First-principles data

ScNb2B6 (space group #191), (10-10)-oriented surface, 13.9 Å slab | r²SCAN+D3(BJ) | theoretical VBM–CBM gap: 0.00 eV